Simulation summary

InSn in P4/mmm, no. 123 was studied in PBE (remark: doubtful: the cell and its end members may not have kept one structure), where its alloy formation energy referenced to the I4/mmm phases of indium and tin equals 2.945 meV per atom.
Within r2SCAN, InSn3 in I4/mmm, no. 139 (remark: doubtful: it includes the strain energy of another functional's geometry) is found to have an alloy formation energy referenced to the I4/mmm phases of indium and tin of 1.507 meV per atom.